DFT results

compound	space group	functional	result
Cs3RbAg2P2	Pm	r2SCAN+rVV10	b-axis electron effective mass 0.32 m0; effective mass m$_n$* for electrons 3° away from [101] 0.43 m0; effective mass m$_n$* for electrons 5° away from [10$\bar{1}$] 0.53 m0
Ag2Ge2Sm	I4/mmm	r²SCAN	electric field gradient (EFG) V$_{zz}$ at silver nuclei -3.26 ×10²¹ V/m²; Ag quadrupolar asymmetry parameter η$_Q$ 0.00; electric field gradient (EFG) V$_{zz}$ at germanium nuclei 5.01 ×10²¹ V/m²; Ge quadrupolar asymmetry parameter η$_Q$ 0.00; magnitude of e²qQ/h at the Ge site 23.7 MHz; highest pure quadrupole resonance frequency of germanium 3.95 MHz